Calculated properties

Compound	Space group	Case	Functional	Result
Os4Rh5	I4/mmm	-	DFT (PBEsol)	elastic stiffness coefficient c33 561.8 GPa; elastic stiffness coefficient c44 263.2 GPa; Poisson's ratio from the Hill-averaged bulk and shear moduli 0.243; longitudinal sound speed in the polycrystalline material 6.059 km/s; vt (polycrystal) 3.529 km/s; elastic Debye temperature θD 487.1 K
tetragonal Al₃CuP₂S₂	P4̄m2	constrained to the CuAl₃P₂Se₂ lattice	DFT (PBEsol)	elastic stiffness coefficient c33 94.39 GPa; elastic stiffness coefficient c44 48.33 GPa; Poisson's ratio from the Hill-averaged bulk and shear moduli 0.234; longitudinal sound speed in the polycrystalline material 6.461 km/s; vt (polycrystal) 3.807 km/s; elastic Debye temperature θD 456.0 K
hexagonal N₂SeTi₂	P6₃/mmc	-	r2SCAN meta-GGA	elastic stiffness coefficient c33 252.8 GPa; elastic stiffness coefficient c44 66.20 GPa; Poisson's ratio from the Hill-averaged bulk and shear moduli 0.325; longitudinal sound speed in the polycrystalline material 6.948 km/s; vt (polycrystal) 3.541 km/s; elastic Debye temperature θD 504.8 K
trigonal C₅NbSi₂Ti₂	P3m1	-	r2SCAN meta-GGA	elastic stiffness coefficient c33 317.0 GPa; elastic stiffness coefficient c44 47.62 GPa; Poisson's ratio from the Hill-averaged bulk and shear moduli 0.324; longitudinal sound speed in the polycrystalline material 8.364 km/s; vt (polycrystal) 4.271 km/s; elastic Debye temperature θD 618.4 K
trigonal PtSe₆Sn₂	P3̄m1	-	r2SCAN+rVV10	elastic stiffness coefficient c33 26.27 GPa; elastic stiffness coefficient c44 10.48 GPa; Poisson's ratio from the Hill-averaged bulk and shear moduli 0.254
hexagonal RbSc₂Se₄Tl	P6̄m2	-	HSE06 hybrid DFT	elastic stiffness coefficient c33 85.41 GPa; elastic stiffness coefficient c44 24.29 GPa; Poisson's ratio from the Hill-averaged bulk and shear moduli 0.254; longitudinal sound speed in the polycrystalline material 3.829 km/s; vt (polycrystal) 2.200 km/s; elastic Debye temperature θD 242.9 K
Ti3Se2Te4	P-3m1	on the lattice of Zr3Se2Te4	r2SCAN+D3(BJ)	elastic stiffness coefficient c33 8.37 GPa; elastic stiffness coefficient c44 7.61 GPa; Poisson's ratio from the Hill-averaged bulk and shear moduli 0.106
Pt4Cd3Al	I4/mmm	-	r2SCAN meta-GGA	elastic stiffness coefficient c33 233.4 GPa; elastic stiffness coefficient c44 66.30 GPa; Poisson's ratio from the Hill-averaged bulk and shear moduli 0.344; longitudinal sound speed in the polycrystalline material 4.122 km/s; vt (polycrystal) 2.013 km/s; elastic Debye temperature θD 265.1 K
Ba2Sc2O5	P4/mmm	-	HSE06 hybrid DFT	elastic stiffness coefficient c33 167.1 GPa; elastic stiffness coefficient c44 53.88 GPa; Poisson's ratio from the Hill-averaged bulk and shear moduli 0.317
Na2NbVS4	P-6m2	-	r2SCAN meta-GGA	elastic stiffness coefficient c33 154.2 GPa; elastic stiffness coefficient c44 47.25 GPa; Poisson's ratio from the Hill-averaged bulk and shear moduli 0.225; longitudinal sound speed in the polycrystalline material 6.371 km/s; vt (polycrystal) 3.794 km/s; elastic Debye temperature θD 484.3 K
trigonal BaBiO₆P	P312	-	DFT (PBEsol)	elastic stiffness coefficient c33 121.0 GPa; elastic stiffness coefficient c44 35.43 GPa; Poisson's ratio from the Hill-averaged bulk and shear moduli 0.320; longitudinal sound speed in the polycrystalline material 5.082 km/s; vt (polycrystal) 2.615 km/s; elastic Debye temperature θD 357.3 K
tetragonal CCoLa₂Pt	P4/mmm	-	HSE06 hybrid DFT	elastic stiffness coefficient c33 319.6 GPa; elastic stiffness coefficient c44 13.96 GPa; Poisson's ratio from the Hill-averaged bulk and shear moduli 0.347; longitudinal sound speed in the polycrystalline material 4.222 km/s; vt (polycrystal) 2.045 km/s; elastic Debye temperature θD 251.7 K